Calculated properties

[DFT-HSE06] Hf5Zr3O4 (space group No. 8): formation energy = -1.83 eV/atom
[SCAN] half-Heusler ZrRhBi: formation energy = -0.98 eV/atom
[PET-MAD-S 1.6 (machine-learned potential)] Nb2VIr (space group Ama2): formation energy = -0.44 eV/atom
[DFT-HSE06] Mo2Ru3Ni (space group No. 187): formation energy = 0.10 eV/atom
[PET-MAD-S 1.6 (machine-learned potential)] Pb4SSe2Te (space group No. 123): formation energy = -0.62 eV/atom
[PET-OMAD-S (machine-learned potential)] Li2MgGa (space group No. 225): formation energy = -0.21 eV/atom
[DFT-r2SCAN] Sc2Au2CdCu (space group No. 139): formation energy = -0.57 eV/atom
[DFT-HSE06] Al3PSb2 (space group No. 25) (remark: doubtful: it includes the strain energy of another functional's geometry): formation energy = -0.38 eV/atom
[PET-OMAD-S (machine-learned potential)] Cs2MgPbS4 (space group No. 121): formation energy = -0.91 eV/atom
[DFT (LDA)] CdIn2SiO6 (space group No. 148): formation energy = -2.02 eV/atom
[DFT-PBEsol] RbNaCdSnS4 (space group I-4): formation energy = -0.84 eV/atom
[DFT-r2SCAN] In3Ga3AlSb7 (space group No. 160): formation energy = -0.22 eV/atom